According to r2SCAN meta-GGA, GeS2 (I-42d) has a static relative permittivity of 8.0.
At the r2SCAN meta-GGA level, BiOSe (I4/mmm) shows a static relative permittivity of 88.3.
At the r²SCAN+rVV10 and HSE06 level, Nb3Cl8 (triniobium octachloride) (P-3m1) shows a static relative permittivity of 7.8.
At the r2SCAN meta-GGA level, Bi2O6PtZn (P2_1/c) shows a static relative permittivity of 28.3.
According to PBEsol+U, CaIrO6Sr3 (R-3c) has a static relative permittivity of 15.4.
At the DFT (PBEsol) level, orthorhombic Gd2O5Ti shows a static relative permittivity of 17.0.
According to r²SCAN+U+rVV10 and HSE06, MoBr3 (P63/mcm) has a static relative permittivity of 5.2.
According to r²SCAN and r²SCAN+rVV10, Ag2In2Te3Se (C2) has a static relative permittivity of 12.1.
According to r2SCAN meta-GGA, Ba4O15Sn5Sr (P4/mmm) has a static relative permittivity of 22.4.
According to r²SCAN+U and HSE06, B2Ba2NiO6 (C2/m) has a static relative permittivity of 11.0.
According to r2SCAN meta-GGA, AuPO4 (gold(III) phosphate) (C2/c) has a static relative permittivity of 5.8.
According to r2SCAN meta-GGA, Lu(CH3ON)2(HCO2)3 (C2) has a static relative permittivity of 6.2.